First-principles data

1. Hf<sub>4</sub>NpC<sub>5</sub> (No. 139): r²SCAN mass density 12.87 g/cm3, decomposition energy ΔE<sub>d</sub> (compound minus competing phases) 47 meV per atom, cohesive energy 7.67 eV per atom, D(E<sub>F</sub>) 0.23 per eV per atom